First-principles data

When an Ga atom occupying an Ta site in amorphous Ta50Si20N30 (unweighted average over sites) is calculated with r2SCAN (remark: not checked against measurements; a learned potential made the glass; some hops end in hardly any well; only 2 sites gave a value; sites were chosen for an easy hop of the host's atom), the barrier to hop into a neighbouring Ta vacancy is 0.81 eV and the activation energy of the vacancy hop relative to Ta's own (barrier difference less binding) is -1.39 eV.